When Sr2AgZn3Ge4 in P-4m2 is calculated with r²SCAN, the volume is 20.6 Å3/atom.

We ran r2SCAN+U on chromium(II) phosphate in #2 and found that its separation of the two highest valence bands in the VBM spin channel is 0.01 eV.

When cubic BaOsO3 is calculated with r²SCAN, the plasma energy is 3.03 eV, the square root of the mean-square Fermi velocity is 4.92 ×10⁵ m/s and the λ × ρ_0 is 27.5 ×10⁻¹⁶ Ω m².

When Sc5CoIn4 in #123 is calculated with r²SCAN, the unscreened Drude plasma energy is 3.74 eV, the smallest eigenvalue of the unscreened plasma frequency tensor is 2.62 eV, the position of the lowest plasmon resonance is 13.06 eV, the solar absorptivity of the opaque material is 47 %, the luminous transmittance of a 10 nm thick film is 25 % and the spectral width of the hyperbolic regime is 0.00 eV.